Computed values

We ran r²SCAN on Al6SbP2As3 (space group No. 8) (remark: doubtful: it includes the strain energy of another functional's geometry) and found that its mixing energy relative to Al2PAs and Al2SbAs in the R3m structure is 2.243 meV atom⁻¹.